4H-silicon carbide, iron at an interstitial site (Fe_i), 4H polytype, charge +2, atom: Si with 4 C at 1.79 to 1.96 Å and 1 Fe at 2.11 Å, 2.1 Å from the defect by PBEsol ΔSCF on r²SCAN geometries (remark: such values missed their lab check; the frozen core may make Si's shifts 10 to 20% too large) -> Si 2p XPS chemical shift vs. the equivalent site in the defect-free crystal 1.15 eV, ΔEB(Si 2p) relative to the perfect-crystal Si site average 1.17 eV
SiO2 on Si3N4, Si atom (bonded to 4 N at 1.70 to 1.75 Å; 2.8 Å from the defect's centre; 6.2 Å into the amorphous Si3N4 from the other interface) at interstitial Si (charge +2; 6.8 Å into the amorphous Si3N4 from the interface) in a stack by r²SCAN ΔSCF on HSE06 geometries (remark: atoms' shifts narrowly missed their lab check; one small model of the interface; includes a wider rearrangement of the stack; a bond of the stack has broken; the frozen core made Si's shifts 12% too large in test molecules; not converged with the cell's size) -> EB(Si 2p, with defect) − EB(Si 2p, same atom without defect) 0.29 eV
a-SiO2 on a-InGaZnO4, Si atom (bonded to 3 O at 1.58 to 1.69 Å and 1 F at 1.61 Å; bonded to the added F; 0.3 Å into the amorphous SiO2 from the interface) at an O vacancy with added H and F (charge +2; 0.3 Å into the amorphous InGaZnO4 from the interface) in a stack by HSE06 ΔSCF (remark: atoms' shifts narrowly missed their lab check; one small model of the interface; includes a wider rearrangement of the stack; the frozen core made Si's shifts 12% too large in test molecules) -> EB(Si 2p, with defect) − EB(Si 2p, same atom without defect) 1.58 eV
4H-SiC slab with SiO2-covered polar surfaces, Si atom (bonded to 3 C at 1.84 to 1.85 Å; 2.2 Å from the defect's centre; 1.2 Å into the 4H-SiC from the interface at the Si face (0001) of 4H-SiC) at an O vacancy with added F (charge 0; spin moment 1 μB; 1.0 Å into the amorphous SiO2 from the interface at the Si face (0001) of 4H-SiC) in a stack by HSE06 ΔSCF (remark: atoms' shifts narrowly missed their lab check; one small model of the interface; the mean of any spin-split line; the frozen core made Si's shifts 12% too large in test molecules) -> EB(Si 2p, with defect) − EB(Si 2p, same atom without defect) -0.73 eV
GaN with SiO2 films on its polar faces, Si atom (bonded to 3 O at 1.62 to 1.65 Å and 1 Ga at 2.48 Å; 1.7 Å from the defect's centre; 1.7 Å into the amorphous SiO2 from the interface at the Ga face (0001) of GaN) at an O vacancy (charge 0; 0.7 Å into the amorphous SiO2 from the interface at the Ga face (0001) of GaN) in a stack by r²SCAN ΔSCF on HSE06 geometries (remark: atoms' shifts narrowly missed their lab check; one small model of the interface; the frozen core made Si's shifts 12% too large in test molecules) -> Si 2p binding energy shift relative to the average inside the defect-free amorphous SiO2 -1.58 eV
HfO2/SiO2/Si0.75Ge0.25(001) (channel strained to Si), Si atom (bonded to 1 F at 1.60 Å, 1 O at 1.65 Å, 1 Si at 2.31 Å and 1 Ge at 2.33 Å; bonded to the added F; 0.7 Å into the Si0.75Ge0.25 from the Si0.75Ge0.25/SiO2 interface at the channel's upper face) at a Si dangling bond (backed by one Ge, one O and one Si) with added F (charge 0; 0.2 Å into the Si0.75Ge0.25 from the Si0.75Ge0.25/SiO2 interface at the channel's upper face) in a stack by PBEsol ΔSCF on HSE06 geometries (remark: atoms' shifts narrowly missed their lab check; one small model of the interface; the alloy is an ordered stand-in; the frozen core made Si's shifts 12% too large in test molecules) -> Si 2p binding energy minus its average over interior sites of the Si0.75Ge0.25 without the defect 1.70 eV, initial-state contribution to the Si 2p core-level shift relative to the mean line position inside defect-free Si0.75Ge0.25 0.96 eV, core-hole relaxation part of the Si 2p chemical shift with respect to the mean line inside the defect-free Si0.75Ge0.25 0.74 eV
Si4O5N2/Si(001) interface, Si atom (bonded to 2 O at 1.58 to 1.64 Å and 2 N at 1.74 to 1.77 Å; bonded to the added O; 2.0 Å into the amorphous Si4O5N2 from the interface) at a Si dangling bond (backed by two N and one O) with added O (charge -1; 2.7 Å into the amorphous Si4O5N2 from the interface) in a stack by HSE06 ΔSCF (remark: atoms' shifts narrowly missed their lab check; one small model of the interface; the frozen core made Si's shifts 12% too large in test molecules; includes this model's interface dipole) -> ΔEB(Si 2p) referenced to the mean EB inside the Si without the defect 2.24 eV
Si3N4 on the polar faces of GaN, Si atom (bonded to 4 N at 1.71 to 1.78 Å; 3.4 Å from the defect's centre; 3.2 Å into the amorphous Si3N4 from the interface at the N face (000-1) of GaN) at an N vacancy (charge +3; 4.0 Å into the amorphous Si3N4 from the interface at the N face (000-1) of GaN) in a stack by PBEsol ΔSCF on HSE06 geometries (remark: atoms' shifts narrowly missed their lab check; one small model of the interface; the frozen core made Si's shifts 12% too large in test molecules) -> Si 2p binding energy shift relative to the average inside the defect-free amorphous Si3N4 0.96 eV, initial-state Si 2p CLS vs. the mean line of the defect-free a-Si3N4 interior 1.08 eV, ΔBE(Si 2p), final-state component, w.r.t. avg. BE inside defect-free a-Si3N4 -0.12 eV
alpha-Al2O3 [R-3c], La on Al's site next to Si on Al's site, charge -1, atom: Si with 3 O at 1.69 to 1.72 Å, part of the defect by HSE06 ΔSCF on r²SCAN geometries (remark: such values missed their lab check; the frozen core may make Si's shifts 10 to 20% too large) -> Si 2p binding energy minus that of silicon substituting for aluminum in charge state +1 -3.55 eV
SiO2-on-Si(001) system compressed by 1.5% along both in-plane axes, Si atom (bonded to 3 Si at 2.35 to 2.51 Å; 2.0 Å from the defect's centre; 6.2 Å into the Si from the interface) at a Si vacancy (charge 0; 7.7 Å into the Si from the interface) in a stack by r²SCAN ΔSCF on HSE06 geometries (remark: atoms' shifts narrowly missed their lab check; one small model of the interface; the frozen core made Si's shifts 12% too large in test molecules) -> EB(Si 2p, with defect) − EB(Si 2p, same atom without defect) 0.09 eV
Si2N2O/Si(001) interface, Si atom (bonded to 1 N at 1.76 Å and 3 Si at 2.35 to 2.47 Å; 1.3 Å from the defect's centre; 0.7 Å into the Si from the interface) at an O vacancy (charge 0; 0.5 Å into the amorphous Si2N2O from the interface) in a stack by r²SCAN ΔSCF on HSE06 geometries (remark: atoms' shifts narrowly missed their lab check; one small model of the interface; the frozen core made Si's shifts 12% too large in test molecules) -> ΔEB(Si 2p) referenced to the mean EB inside the Si without the defect 0.81 eV
a-Al2O3 on a-SiO2, Si atom (bonded to 3 O at 1.63 to 1.65 Å and 1 Si at 2.50 Å; 1.2 Å from the defect's centre; 3.8 Å into the amorphous SiO2 from the interface) at an O vacancy (charge 0; 2.9 Å into the amorphous SiO2 from the interface) in a stack by HSE06 ΔSCF (remark: atoms' shifts narrowly missed their lab check; one small model of the interface; the frozen core made Si's shifts 12% too large in test molecules) -> EB(Si 2p, with defect) − EB(Si 2p, same atom without defect) -0.44 eV
Al0.25Ga0.75N with Si3N4 films on its polar faces, Si atom (bonded to 2 N at 1.81 to 1.84 Å and 2 Si at 2.25 to 2.31 Å; 1.1 Å from the defect's centre; 3.7 Å into the amorphous Si3N4 from the interface at the N face (000-1) of Al0.25Ga0.75N) at an N vacancy (charge 0; spin moment 1 μB; 3.7 Å into the amorphous Si3N4 from the interface at the N face (000-1) of Al0.25Ga0.75N) in a stack by HSE06 ΔSCF (remark: atoms' shifts narrowly missed their lab check; one small model of the interface; the mean of any spin-split line; the carrier is trapped on other atoms nearby; the frozen core made Si's shifts 12% too large in test molecules) -> Si 2p binding energy shift relative to the average inside the defect-free amorphous Si3N4 -1.05 eV
HfO2/SiO2/Si(110), Si atom (bonded to 4 O at 1.60 to 1.73 Å; 2.3 Å from the defect's centre; 1.1 Å into the amorphous SiO2 from the Si/SiO2 interface at the channel's lower face) at interstitial H (charge +1; 1.5 Å into the amorphous SiO2 from the Si/SiO2 interface at the channel's lower face) in a stack by HSE06 ΔSCF (remark: atoms' shifts narrowly missed their lab check; one small model of the interface; the frozen core made Si's shifts 12% too large in test molecules; includes this model's interface dipole) -> ΔEB(Si 2p) referenced to the mean EB inside the Si without the defect 4.42 eV
fully strained Si0.5Ge0.5 on Si(001), Si atom (bonded to 2 Si at 2.36 Å and 1 Ge at 2.47 Å; 2.1 Å from the defect's centre; 0.7 Å into the Si from the interface) at a Ge vacancy (charge -1; spin moment 1 μB; 0.7 Å into the Si0.5Ge0.5 from the interface) in a stack by r²SCAN ΔSCF on HSE06 geometries (remark: atoms' shifts narrowly missed their lab check; one small model of the interface; the mean of any spin-split line; includes a wider rearrangement of the stack; atoms move off their sites; the frozen core made Si's shifts 12% too large in test molecules; includes this model's interface dipole) -> Si 2p binding energy minus its average over interior sites of the Si0.5Ge0.5 without the defect -0.87 eV
HfO2/SiO2/Si0.5Ge0.5(001) (channel strained to Si), Si atom (bonded to 1 O at 1.65 Å, 2 Ge at 2.39 to 2.42 Å and 1 Si at 2.48 Å; 1.3 Å from the defect's centre; 0.4 Å into the Si0.5Ge0.5 from the Si0.5Ge0.5/SiO2 interface at the channel's upper face) at an O vacancy (charge 0; 0.1 Å into the amorphous SiO2 from the Si0.5Ge0.5/SiO2 interface at the channel's upper face) in a stack by HSE06 ΔSCF (remark: atoms' shifts narrowly missed their lab check; one small model of the interface; the alloy is an ordered stand-in; the frozen core made Si's shifts 12% too large in test molecules) -> Si 2p binding energy minus its average over interior sites of the Si0.5Ge0.5 without the defect 1.11 eV